Simulation summary

Task: estimate the DFT (PBEsol) result for an F interstitial located at the Sigma 11 (113)[11̄0] symmetric tilt boundary in fluorite NiSi₂ (A = 0.72 nm² per solute) (remark: not checked against measurements).
Answer: change in ideal work of separation per segregant atom, Rice-Wang thermodynamic model, segregant at its most favourable site on either fracture surface (negative if embrittling) -1.13 eV

Task: estimate the DFT (r2SCAN) result for P impurity in the Σ5 (001) twist GB of bcc Mo (A = 0.99 nm² per solute) (remark: only its sign was checked against measurements).
Answer: ΔW_sep per solute atom (Rice-Wang), as-cleaved solute site, negative for embrittlement -1.01 eV and work of separation with solute minus that without, per area (solute not moved to another surface site after cleavage) -0.16 J m⁻²

Task: estimate the DFT (r2SCAN) result for W-doped Cu(111)/bcc Ta(110) coincidence interface (1 solute per 0.78 nm², 14:10 surface unit cell match, twist angle 10.2°, Ta strain 3.1% and -2.7%) (remark: this method missed its lab check; an idealized interface, with no sites tried inside the Ta; the conductor would break within itself first).
Answer: Δ(2γ_int) per solute atom in the Rice-Wang model, solute on the Cu fracture surface (negative = embrittling) 1.08 eV and change in work of separation per unit area (solute on the Cu fracture surface) 0.22 J m⁻²

Q: What does DFT (PBEsol) give for NiAl (CsCl prototype), Σ3 (112)[11̄0] symmetric tilt grain boundary, Si on Ni site (A = 0.80 nm² per solute) (remark: not checked against measurements)?
A: The change in ideal work of separation per segregant atom, Rice-Wang thermodynamic model, segregant at its most favourable site on either fracture surface (negative if embrittling) is -1.71 eV.

Q: What does DFT (PBEsol) give for Cu substituting for Co at the B20 CoSi(001)/Ti-terminated TiN(111) coincidence interface (one solute per 1.15 nm² of interface, lattice-matched at 6:15 surface cells with a 0° twist, mismatch strain of 1.5% and -2.4% taken up by TiN) (remark: the same calculation in r2SCAN missed its lab check; an idealized interface, with no sites tried inside the TiN; the interface was relaxed in a higher electronic state; the conductor would break within itself first)?
A: The Rice-Wang change in cleavage work per impurity atom (negative when embrittling), impurity left on the CoSi side of the cleaved interface is -0.45 eV.

Q: What does DFT (PBEsol) give for O at the (10-11)[1-210] symmetric tilt grain boundary in hcp Ru (one solute atom per 0.66 nm²) (remark: only its sign in r2SCAN was checked against measurements)?
A: The change in ideal work of separation per segregant atom, Rice-Wang thermodynamic model, segregant at its most favourable site on either fracture surface (negative if embrittling) is -3.58 eV.

Task: estimate the RPBE result for Co at the Ir(111)/TiN(111) coincidence interface with Ti-terminated TiN (one solute per 1.02 nm² of interface, lattice-matched at 16:13 surface cells with a 13.9° twist, mismatch strain of 0.8% and 0.8% taken up by TiN) (remark: the same calculation in r2SCAN missed its lab check; an idealized interface, with no sites tried inside the TiN; the conductor would break within itself first).
Answer: Rice-Wang change in cleavage work per impurity atom (negative when embrittling), impurity left on the TiN side of the cleaved interface 0.50 eV

Task: estimate the RPBE result for Cl_W substitutional defect at the coincidence-site interface of tetragonal-phase WSi₂(110) and Ti-terminated TiN(111) (one solute per 0.71 nm² of interface, lattice-matched at 4:9 surface cells with a 0.2° twist, mismatch strain of 1.2% and 0.4% taken up by TiN) (remark: the same calculation in r2SCAN missed its lab check; an idealized interface, with no sites tried inside the TiN; the conductor would break within itself first).
Answer: Rice-Wang change in cleavage work per impurity atom (negative when embrittling), impurity left on the WSi₂ side of the cleaved interface -3.39 eV

Task: estimate the RPBE+D4 result for Mn at the Cu(111)/bilayer graphene coincidence interface (area per solute 0.66 nm², commensurate at 12:13 surface cells, twist angle of 16.1°, in-plane strains of -1.5% and -1.5% in the graphene) (remark: the same calculation in r2SCAN missed its lab check; an idealized interface, with no sites tried inside the graphene).
Answer: Rice-Wang strengthening energy η per solute atom (η < 0 for embrittlement, solute on the graphene side after separation) 3.11 eV

Q: What does RPBE give for IrAl (CsCl prototype), Σ3 (112)[11̄0] symmetric tilt grain boundary, Cl on Al site (A = 0.88 nm² per solute) (remark: not checked against measurements)?
A: The change in ideal work of separation per segregant atom, Rice-Wang thermodynamic model, segregant at its most favourable site on either fracture surface (negative if embrittling) is -4.09 eV.

Task: estimate the DFT (r2SCAN) result for interstitial B at the metastable form of the Σ5 (310)[001] symmetric tilt grain boundary in θ-CuAl2 (A = 0.91 nm² per solute) (remark: not checked against measurements).
Answer: change in ideal work of separation per segregant atom, Rice-Wang thermodynamic model, segregant at its most favourable site on either fracture surface (negative if embrittling) 0.25 eV, ΔW_sep (solute at its lowest-energy fracture-surface site) 0.04 J m⁻² and ΔE_seg,surf vs interstitial site in bulk CuAl₂, most stable site on either fracture surface, negative if bound -0.52 eV

Task: estimate the DFT (PBEsol) result for Ge in the symmetric tilt Σ3(111)/[11̄0] GB of fcc Cu (A = 0.66 nm² per solute) (remark: only its sign in r2SCAN was checked against measurements).
Answer: change in ideal work of separation per segregant atom, Rice-Wang thermodynamic model, segregant at its most favourable site on either fracture surface (negative if embrittling) -0.77 eV